First-principles data

Calculations on Al(iPr-amd)(CH3)2 adsorbed on Al/Cu-terminated θ-CuAl2(101) (iPr-amd: N,N'-diisopropylacetamidinate) with r2SCAN+rVV10//rev-vdW-DF2 (remark: the same calculation in rev-vdW-DF2 missed its lab check on binding energies) yield a harmonic free energy of adsorption at 10 Pa (200 °C) of 0.46 eV, a harmonic free energy of adsorption at 10 Pa (300 °C) of 0.79 eV and a harmonic free energy of adsorption at 10 Pa (400 °C) of 1.11 eV.
Calculations on Al(Me-amd)Cl2 adsorbed on Al/Cu-terminated η2-CuAl(001) (axes b < c < a) (Me-amd: N,N'-dimethylacetamidinate) with r2SCAN+rVV10//rev-vdW-DF2 (remark: the same calculation in rev-vdW-DF2 missed its lab check on binding energies) yield a harmonic free energy of adsorption at 10 Pa (200 °C) of -0.59 eV, a harmonic free energy of adsorption at 10 Pa (300 °C) of -0.27 eV and a harmonic free energy of adsorption at 10 Pa (400 °C) of 0.05 eV.